DFT results

Zr2FeH5 [Cmcm] by r2SCAN meta-GGA -> theoretical density 5.89 g/cm^3, ΔE vs. competing phases 43 meV/atom, crystal binding energy relative to isolated atoms 3.90 eV/atom, density of states at the Fermi level 0.27 per eV per atom
Ti6InPb [R-3m] by r2SCAN meta-GGA -> theoretical density 6.85 g/cm^3, crystal binding energy relative to isolated atoms 4.26 eV/atom, density of states at the Fermi level 0.69 per eV per atom
Sc2Pd3Sn3 [P63/mcm] by r2SCAN meta-GGA -> theoretical density 7.75 g/cm^3, ΔE vs. competing phases 102 meV/atom, crystal binding energy relative to isolated atoms 4.45 eV/atom, density of states at the Fermi level 0.38 per eV per atom
BaFeO3 [I4/mcm] by r²SCAN+U -> theoretical density 6.43 g/cm^3, ΔE vs. competing phases 46 meV/atom, density of states at the Fermi level 0.18 per eV per atom; vs observed: BaFeO3 (perovskite type): density 6.303 g/cm³ (X-ray cell volume)
CaMnN2 [R-3m] by r2SCAN meta-GGA -> theoretical density 4.72 g/cm^3, ΔE vs. competing phases 21 meV/atom, crystal binding energy relative to isolated atoms 4.58 eV/atom
Os2Al3 [I4/mmm] by DFT (PBE) -> theoretical density 10.98 g/cm^3, ΔE vs. competing phases 20 meV/atom, crystal binding energy relative to isolated atoms 5.89 eV/atom, density of states at the Fermi level 0.35 per eV per atom
Ba3Nb2Tc2O12 [P4/mmm] by r2SCAN meta-GGA -> theoretical density 6.33 g/cm^3, ΔE vs. competing phases 31 meV/atom, crystal binding energy relative to isolated atoms 6.17 eV/atom
Mg2CoWO6 [R3] by r²SCAN+U -> theoretical density 6.09 g/cm^3, ΔE vs. competing phases 31 meV/atom
CsICl4 [I4/mcm] by r²SCAN+rVV10 -> theoretical density 3.02 g/cm^3, ΔE vs. competing phases 35 meV/atom, crystal binding energy relative to isolated atoms 2.31 eV/atom; vs observed: CsICl4 (phase not stated): density 3.374 g/cm³ (263 K)
ScFeB4 [Pbam] by r2SCAN meta-GGA -> theoretical density 4.66 g/cm^3, ΔE vs. competing phases -21 meV/atom, crystal binding energy relative to isolated atoms 6.20 eV/atom, density of states at the Fermi level 0.25 per eV per atom
Co4Sb5As3 [P1] by r2SCAN meta-GGA -> theoretical density 8.08 g/cm^3, ΔE vs. competing phases 75 meV/atom, crystal binding energy relative to isolated atoms 3.47 eV/atom, density of states at the Fermi level 0.16 per eV per atom
NaSr5Sn2Bi [Imm2] by DFT (PBE) -> theoretical density 3.95 g/cm^3, ΔE vs. competing phases 49 meV/atom, crystal binding energy relative to isolated atoms 2.62 eV/atom
NaTe [P6_3/mmc] by DFT (PBE) -> theoretical density 3.82 g/cm^3, ΔE vs. competing phases 26 meV/atom, crystal binding energy relative to isolated atoms 2.44 eV/atom
KRu2Sb2 [I4/mmm] by r²SCAN+rVV10 -> theoretical density 6.69 g/cm^3, ΔE vs. competing phases 135 meV/atom, crystal binding energy relative to isolated atoms 4.16 eV/atom, density of states at the Fermi level 0.58 per eV per atom
LiCrO2 [P6_3mc] by r²SCAN+U -> theoretical density 4.30 g/cm^3, ΔE vs. competing phases 18 meV/atom
K2CoPdF6 [Fm-3m] by r²SCAN+U -> theoretical density 4.10 g/cm^3, ΔE vs. competing phases 7 meV/atom